Calculated properties

Ga substituting for Ge in BaAg2GeSe4 in I222 (1 in 4) was studied in r2SCAN+SOC (remark: doubtful: it includes the strain energy of another functional's geometry), where its energy of substitution equals -0.72 eV.
A Sn dopant on a Bi site ($\mathrm{Sn_{Bi}}$) in monoclinic LaIn$_{2}$BiTe$_{4}$ in P2/m, #10 (site fraction 1/4) was studied in PET-OMat-S (machine-learned potential), where its energy of substitution equals -0.30 eV.
Within LDA, C substituting for N (next to 1 Y and 5 Zr) in YZr2N3 in I4/mmm (1 in 15) (remark: doubtful: it includes the strain energy of another functional's geometry) is found to have an energy of substitution of 2.48 eV.
A N dopant on an O site ($\mathrm{N_{O}}$) (next to 4 Mg and 2 Ni) in orthorhombic MgNiO$_{2}$ in Pmmm, #47 (site fraction 1/24) was studied in HSE (remark: doubtful: it includes the strain energy of another functional's geometry), where its energy of substitution equals 5.54 eV.
A P dopant on an O site ($\mathrm{P_{O}}$) (3-fold site) in monoclinic fergusonite LuNbO$_{4}$ (site fraction 1/16) was studied in HSE, where its energy of substitution equals 7.76 eV.
A Ni dopant on a Si site ($\mathrm{Ni_{Si}}$) in tetragonal Sc$_{3}$Si$_{2}$ in P4/mbm, #127 (site fraction 1/12) was studied in GGA-PBEsol, where its energy of substitution equals 1.04 eV.
A Mg dopant on an Ag site ($\mathrm{Mg_{Ag}}$) in tetragonal Ba$_{2}$AgZn$_{4}$Ge$_{3}$ in P$\bar{4}$m2, #115 (site fraction 1/4) was studied in r²SCAN, where its energy of substitution equals 0.06 eV.
Within PET-OMat-S+D3(BJ) (machine-learned potential), an As dopant on a Se site ($\mathrm{As_{Se}}$) in orthorhombic Cs$_{2}$Li$_{2}$ZrSe$_{4}$ in C222, #21 (site fraction 1/16) is found to have an energy of substitution of 2.59 eV.
A Sn dopant on an In site ($\mathrm{Sn_{In}}$) (site 3 of 3) in orthorhombic La$_{3}$In$_{5}$ in Cmcm, #63 (site fraction 1/20) was studied in r2SCAN+SOC (remark: doubtful: it includes the strain energy of another functional's geometry), where its energy of substitution equals -0.47 eV.
Within PET-OMAD-S (machine-learned potential), a Cl dopant on a S site ($\mathrm{Cl_{S}}$) in orthorhombic CdZn$_{2}$STe$_{2}$ in Imm2, #44 (site fraction 1/5) is found to have an energy of substitution of 0.07 eV.
Within r2SCAN+SOC, P substituting for Si (site 2 of 9) in GeSi9C2 in Pmm2 (1 in 36) (remark: doubtful: it includes the strain energy of another functional's geometry) is found to have an energy of substitution of -0.21 eV.
Within r²SCAN, a Ga dopant on a Si site ($\mathrm{Ga_{Si}}$) (site 1 of 3) in orthorhombic Y$_{2}$FePt$_{3}$Si$_{4}$ in C222, #21 (site fraction 1/12) is found to have an energy of substitution of 0.03 eV.
Within AM05, a Bi dopant on a Mo site ($\mathrm{Bi_{Mo}}$) in A15 Mo$_{3}$Al in Pm$\bar{3}$n, #223 (site fraction 1/24) (remark: doubtful: it includes the strain energy of another functional's geometry) is found to have an energy of substitution of 3.82 eV.
Within r²SCAN, Pb substituting for Sn in pyrite-type SnO2 in Pa-3 (1 in 8) is found to have an energy of substitution of 2.64 eV.
Within r²SCAN, a Se dopant on an I site ($\mathrm{Se_{I}}$) in cubic LiI in Fm$\bar{3}$m, #225 (site fraction 1/27) is found to have an energy of substitution of 2.23 eV.
A Ni dopant on a Co site ($\mathrm{Ni_{Co}}$) in tetragonal Ru$_{6}$CoAg in P4/mmm, #123 (site fraction 1/4) was studied in HSE, where its energy of substitution equals -0.30 eV.